Crystal & Space group & Theory & Remark & GeO$_{2}$–SnO$_{2}$ mixing energy (R32 endmembers as reference) [meV atom⁻¹] \\
\hline
SnGe$_{2}$O$_{6}$ & C2 & rSCAN & doubtful: it includes the strain energy of another functional's geometry & -4.580 \\